Computed values

USeI in #59 by r2SCAN+rVV10 -> E(VB) − E(VB−1) in the spin channel of the valence-band maximum 0.00 eV
Ag2Ga5Al4 in #12 by DFT-r2SCAN -> calculated band gap E_g 0.00 eV
SrMo2O5(SeO3)2 in #2 by r2SCAN+rVV10 -> average volume of strontium atoms by Bader partitioning 17.0 Å³, average volume of molybdenum atoms by Bader partitioning 9.2 Å³, average volume of selenium atoms by Bader partitioning 14.9 Å³, average volume of oxygen atoms by Bader partitioning 14.8 Å³
Y5Pd6 in #65 by DFT-r2SCAN -> L* (CIELAB colour) 75, colour parameter a* 4, CIELAB yellow-blue coordinate b* 0.00, chroma C* 4